r2SCAN meta-GGA gives the Be–H complex (Be_Ga–H_i) in zinc-blende gallium arsenide (space group F-43m) (minimum-energy configuration at every charge state) a lowest eigenvalue of the elastic dipole tensor in charge state 0 (positive for lattice expansion) of -1.7 eV, a median of the three elastic dipole tensor eigenvalues for the defect with charge 0 (positive when the crystal tends to expand) of -1.7 eV and a highest principal component of the elastic dipole tensor, P_max (charge state 0, positive for expansion of the host) of 1.9 eV.
r2SCAN meta-GGA predicts that the C–Sr complex (CO–SrZr) in monoclinic zirconium dioxide (minimum-energy configuration at every charge state) (remark: not checked against measurements) has a lowest eigenvalue of the elastic dipole tensor in charge state 0 (positive for lattice expansion) of 10.0 eV, a median of the three elastic dipole tensor eigenvalues for the defect with charge 0 (positive when the crystal tends to expand) of 16.2 eV and a highest principal component of the elastic dipole tensor, P_max (charge state 0, positive for expansion of the host) of 18.8 eV.
HSE06 hybrid DFT predicts that Tc on Zn's site in zincite (ZnO) (in its lowest form at each charge) (remark: the spin is unsure; not checked against measurements) has a lowest principal value of the force dipole tensor at defect charge q = +2, Fermi level at the top of the valence band (positive when it dilates the crystal) of 6.2 eV, an elastic dipole P_mid (intermediate eigenvalue, positive for outward expansion of the crystal), charge +2, EF = VBM of 11.4 eV and a largest eigenvalue of the defect force-dipole tensor at charge +2, with the Fermi level at the valence band edge (positive when the defect expands the lattice) of 12.1 eV.
DD-r2SCAN predicts that the Cl–vacancy complex (ClTe–VCd) in cubic cadmium telluride (minimum-energy configuration at every charge state) (remark: not checked against measurements) has a lowest principal value of the force dipole tensor at defect charge q = -1, Fermi level at the top of the valence band (positive when it dilates the crystal) of -8.7 eV, an elastic dipole P_mid (intermediate eigenvalue, positive for outward expansion of the crystal), charge -1, EF = VBM of -8.7 eV and a largest eigenvalue of the defect force-dipole tensor at charge -1, with the Fermi level at the valence band edge (positive when the defect expands the lattice) of -6.3 eV.
DD-r2SCAN predicts that the Al–F complex (AlSi–FC) in 4H-silicon carbide (minimum-energy configuration at every charge state) (remark: not checked against measurements) has a lowest principal value of the force dipole tensor at defect charge q = +2, Fermi level at the top of the valence band (positive when it dilates the crystal) of 4.6 eV, an elastic dipole P_mid (intermediate eigenvalue, positive for outward expansion of the crystal), charge +2, EF = VBM of 9.6 eV and a largest eigenvalue of the defect force-dipole tensor at charge +2, with the Fermi level at the valence band edge (positive when the defect expands the lattice) of 13.9 eV.
HSE06 hybrid DFT predicts that the Mg–N complex (MgSi–NO) in α-quartz silica (space group P3221) (minimum-energy configuration at every charge state) (remark: the supercell may bias an open shell's anisotropy; not checked against measurements) has a lowest eigenvalue of the elastic dipole tensor in charge state 0 (positive for lattice expansion) of -23.8 eV, a median of the three elastic dipole tensor eigenvalues for the defect with charge 0 (positive when the crystal tends to expand) of 0.8 eV and a highest principal component of the elastic dipole tensor, P_max (charge state 0, positive for expansion of the host) of 13.1 eV.
r2SCAN meta-GGA predicts that a Fe interstitial (Fe_i) in θ-aluminum oxide (at the lowest point of the migration energy curve) (remark: the supercell may bias an open shell's anisotropy; not checked against measurements) has a lowest principal value of the force dipole tensor at defect charge q = +1, Fermi level at the top of the valence band (positive when it dilates the crystal) of 10.1 eV, an elastic dipole P_mid (intermediate eigenvalue, positive for outward expansion of the crystal), charge +1, EF = VBM of 15.5 eV and a largest eigenvalue of the defect force-dipole tensor at charge +1, with the Fermi level at the valence band edge (positive when the defect expands the lattice) of 20.9 eV.
HSE06 hybrid DFT predicts that the Be–Ti complex (BeGa–TiGa) in beta-gallium(III) oxide (space group C2/m) (minimum-energy configuration at every charge state) (remark: the supercell may bias an open shell's anisotropy; not checked against measurements) has a lowest principal value of the force dipole tensor at defect charge q = -1, Fermi level at the top of the valence band (positive when it dilates the crystal) of -5.5 eV, an elastic dipole P_mid (intermediate eigenvalue, positive for outward expansion of the crystal), charge -1, EF = VBM of -4.4 eV and a largest eigenvalue of the defect force-dipole tensor at charge -1, with the Fermi level at the valence band edge (positive when the defect expands the lattice) of -3.8 eV.
HSE06 hybrid DFT gives the Ge–Mg complex (GeAl–MgAl) in wurtzite aluminum nitride (space group P63mc) (minimum-energy configuration at every charge state) (remark: not checked against measurements) a lowest principal value of the force dipole tensor at defect charge q = +1, Fermi level at the top of the valence band (positive when it dilates the crystal) of 5.8 eV, an elastic dipole P_mid (intermediate eigenvalue, positive for outward expansion of the crystal), charge +1, EF = VBM of 6.1 eV and a largest eigenvalue of the defect force-dipole tensor at charge +1, with the Fermi level at the valence band edge (positive when the defect expands the lattice) of 10.6 eV.
DD-r2SCAN gives Ca on Ga's site next to S on N's site in wurtzite GaN (space group P63mc) (in its lowest form at each charge) (remark: not checked against measurements) a lowest principal value of the force dipole tensor at defect charge q = +1, Fermi level at the top of the valence band (positive when it dilates the crystal) of 21.7 eV, an elastic dipole P_mid (intermediate eigenvalue, positive for outward expansion of the crystal), charge +1, EF = VBM of 33.0 eV and a largest eigenvalue of the defect force-dipole tensor at charge +1, with the Fermi level at the valence band edge (positive when the defect expands the lattice) of 33.8 eV.
HSE06 hybrid DFT predicts that the Na–Sc complex (NaMg–ScMg) in rock-salt magnesium oxide (minimum-energy configuration at every charge state) (remark: not checked against measurements) has a lowest eigenvalue of the elastic dipole tensor in charge state 0 (positive for lattice expansion) of 8.4 eV, a median of the three elastic dipole tensor eigenvalues for the defect with charge 0 (positive when the crystal tends to expand) of 8.6 eV and a highest principal component of the elastic dipole tensor, P_max (charge state 0, positive for expansion of the host) of 9.1 eV.
r2SCAN meta-GGA predicts that N on O's site next to N on O's site in monoclinic HfO2 (space group P21/c) (in its lowest form at each charge) (remark: the spin is unsure; the supercell may bias an open shell's anisotropy; not checked against measurements) has a lowest principal value of the force dipole tensor at defect charge q = +2, Fermi level at the top of the valence band (positive when it dilates the crystal) of 1.6 eV, an elastic dipole P_mid (intermediate eigenvalue, positive for outward expansion of the crystal), charge +2, EF = VBM of 5.8 eV and a largest eigenvalue of the defect force-dipole tensor at charge +2, with the Fermi level at the valence band edge (positive when the defect expands the lattice) of 11.3 eV.
DD-r2SCAN gives the Ga–Pt complex (GaSi–PtSi) in diamond cubic silicon (minimum-energy configuration at every charge state) a lowest eigenvalue of the elastic dipole tensor in charge state 0 (positive for lattice expansion) of -2.6 eV, a median of the three elastic dipole tensor eigenvalues for the defect with charge 0 (positive when the crystal tends to expand) of -1.1 eV and a highest principal component of the elastic dipole tensor, P_max (charge state 0, positive for expansion of the host) of 7.1 eV.
HSEsol predicts that the Ga–Ga complex (GaGe–GaGe) in tetragonal germania (minimum-energy configuration at every charge state) (remark: the supercell may bias an open shell's anisotropy; not checked against measurements) has a lowest principal value of the force dipole tensor at defect charge q = -1, Fermi level at the top of the valence band (positive when it dilates the crystal) of 5.9 eV, an elastic dipole P_mid (intermediate eigenvalue, positive for outward expansion of the crystal), charge -1, EF = VBM of 12.8 eV and a largest eigenvalue of the defect force-dipole tensor at charge -1, with the Fermi level at the valence band edge (positive when the defect expands the lattice) of 14.0 eV.
HSE06 hybrid DFT predicts that the Mg–vacancy complex (MgIn–VP) in ZB indium phosphide (minimum-energy configuration at every charge state) has a lowest principal value of the force dipole tensor at defect charge q = +2, Fermi level at the top of the valence band (positive when it dilates the crystal) of 8.2 eV, an elastic dipole P_mid (intermediate eigenvalue, positive for outward expansion of the crystal), charge +2, EF = VBM of 10.3 eV and a largest eigenvalue of the defect force-dipole tensor at charge +2, with the Fermi level at the valence band edge (positive when the defect expands the lattice) of 10.3 eV.
HSE06 hybrid DFT predicts that the Al–B complex (AlSi–BSi) in β-silicon nitride (space group P63/m) (minimum-energy configuration at every charge state) (remark: the supercell may bias an open shell's anisotropy; not checked against measurements) has a lowest principal value of the force dipole tensor at defect charge q = -1, Fermi level at the top of the valence band (positive when it dilates the crystal) of -5.8 eV, an elastic dipole P_mid (intermediate eigenvalue, positive for outward expansion of the crystal), charge -1, EF = VBM of -4.2 eV and a largest eigenvalue of the defect force-dipole tensor at charge -1, with the Fermi level at the valence band edge (positive when the defect expands the lattice) of -0.8 eV.
DD-r2SCAN gives the Al–Zr complex (AlSc–ZrSc) in C-type scandia (minimum-energy configuration at every charge state) (remark: the supercell may bias an open shell's anisotropy; not checked against measurements) a lowest eigenvalue of the elastic dipole tensor in charge state 0 (positive for lattice expansion) of -7.4 eV, a median of the three elastic dipole tensor eigenvalues for the defect with charge 0 (positive when the crystal tends to expand) of -6.5 eV and a highest principal component of the elastic dipole tensor, P_max (charge state 0, positive for expansion of the host) of -5.4 eV.